First-principles data

Compound  System  Functional  Remark  Nuclear quadrupole coupling constant C_Q of ¹⁷O [MHz]
amorphous In-Ga-Zn oxide (In:Ga:Zn = 1:3:2)  O atom (bonded to 1 In and 2 Ga at 1.83 to 2.14 Å), defect-free, quenched sample 8  LAK on r²SCAN geometries  such values missed their lab check; a learned potential made the glass  4.99
amorphous In-Ga oxide (In:Ga = 2:1)  O atom (bonded to 3 In at 2.07 to 2.12 Å), defect-free, quenched sample 3  r²SCAN with semicore states  such values missed their lab check; a learned potential made the glass  6.30